DFT results

| formula | space group | method | computed band gap [eV] |
|---|---|---|---|
| TiCuAl | P4/nmm | r2SCAN+SOC | 0.00 |
| SrAuO2 | P4/mmm | PBEsol | 0.00 |
| ZrPtNiZn | I-4m2 | PBEsol+DMFT | 0.00 |
| NaK2OCl | P4/mbm | PBEsol | 1.37 |